First-principles data

Crystal  Space group  Case  Theory  Result
triclinic CoAgCs3O4  P1, triclinic  -  r²SCAN  theoretical density 4.86 g/cc; formation energy with respect to competing phases 86 meV atom⁻¹; cohesive energy E_c 3.52 eV/atom
monoclinic Ti2LiCl6  C2, monoclinic  -  r2SCAN+U+rVV10  lowest energy among non-FM spin configurations, referenced to FM -3 meV per magnetic atom
monoclinic In3Y2N5  P2_1, monoclinic  -  HSE06  calculated band gap 2.2 eV
monoclinic NaSiAsO5  C2/c, monoclinic  -  HSE06  calculated direct gap E_g^dir 4.78 eV
tetragonal SnSrN2  I-42d, tetragonal  -  r²SCAN  net spin moment 0.0 μ_B/atom
MgCoFe4O8  C2/m  -  G0W0@HSE06  minimum spin-conserving direct band gap (HSE06+G0W0) 2.63 eV; splitting between majority- and minority-spin conduction band edges in HSE06-based G0W0 0.75 eV; G₀W₀(HSE06) fundamental gap 2.56 eV; exchange splitting of the valence band maximum from G0W0 on top of HSE06 0.50 eV
cubic WMgSrBaO6  F-43m, cubic  -  HSE06  E_f -2.8 eV/atom
CaLuScO4  Pmc21  -  r²SCAN  net spin moment 0.0 μ_B/atom
orthorhombic Ba2OS  Pnma, orthorhombic  -  r²SCAN  E_f -2.6 eV/atom
monoclinic CoLiP2O7  C2, monoclinic  -  r2SCAN+U  E_f -2.2 eV/atom
Ti3Cr3Si2B  P-62m  -  r²SCAN  largest atomic magnetic moment 1.78 Bohr magnetons; J_s 0.46 T; abs((N_↑ − N_↓)/(N_↑ + N_↓)) at E_F 35 %; lowest energy among non-FM spin configurations, referenced to FM 122 meV per magnetic atom
monoclinic GaFeBi2O6  C2/m, monoclinic  -  the learned potential PET-OMATPES, at its own relaxed structure and not DFT's  mean atomic volume of the MLFF-optimized structure 14.26 Å3/atom; ML-potential energy of formation for structures optimised with the same potential -1.529 eV/atom; ΔE_MLIP vs. competing phases (all phases MLIP-relaxed) 31 meV atom⁻¹
TlGd4O4Br  P42/mmc  -  r²SCAN  largest atomic magnetic moment 6.87 Bohr magnetons; J_s 0.07 T; abs((N_↑ − N_↓)/(N_↑ + N_↓)) at E_F 49 %; lowest energy among non-FM spin configurations, referenced to FM -9 meV per magnetic atom
triclinic Cs2Ni2As4O11  P1, triclinic  -  r2SCAN+U  calculated band gap 2.1 eV
cubic Ni8Co8Ti6Si7  Fm-3m, cubic  -  r²SCAN  theoretical density 6.99 g/cc; cohesive energy E_c 5.31 eV/atom; total density of states (TDOS) at E_F 0.608 per eV per atom
Y2Rh3PtSi4  Ibam  compare: mixture  LDA  DFT-LDA atomic volume 15.76 Å3/atom; LDA formation energy -1.176 eV/atom